{"formula": "Ga4GeSb2Se", "sg": "I-42m, #121", "xc": "AMSET without the carriers' screening of phonons (r2SCAN's bands fitted to HSE06's, with spin-orbit coupling)", "S (AMSET, n_e = 10¹⁹ cm⁻³, T = 600 K) [μV K⁻¹]": -220, "intrinsic electron–polar-phonon scattering rate at 600 K [per ps]": 16.5, "Fröhlich scattering fraction for electrons in the impurity-free crystal at 600 K [%]": 87}
{"formula": "InMg2AgSe4", "sg": "Pmn2_1, #31", "case": "temperature: 600, bands: hse06, carriers: electrons, doping: 19", "xc": "AMSET without the carriers' screening of phonons (r2SCAN's bands fitted to HSE06's, with spin-orbit coupling)", "S (AMSET, n_e = 10¹⁹ cm⁻³, T = 600 K) [μV K⁻¹]": -183, "maximum n-type power factor at 600 K (AMSET) [μW/(cm K²)]": 3.7, "n-type PF_max at 600 K (AMSET, best axis) [μW/(cm K²)]": 3.9, "thermoelectric power factor (PF) anisotropy ratio, best/worst axis, with electron doping optimised for the best axis (AMSET, T = 600 K)": 1.1, "maximum figure of merit zT under electron doping at 600 K using an assumed lattice thermal conductivity": 0.19}